Calculated properties

Compound & Symmetry & Functional & Result \\
\hline
BiLaO8Ta2 & C2, No. 5 & r2SCAN+rVV10 & volume 13.3 Å³/atom \\
MgPt5P & P4/mmm & phonons alone in r2SCAN, at 300 K & mean free path of electrons at 300 K in r2SCAN 12.9 nm \\